When disodium peroxide (NaO) (P-62m) is calculated with hybrid DFT (HSE06), the theoretical minimum vertical band gap is 4.416 eV.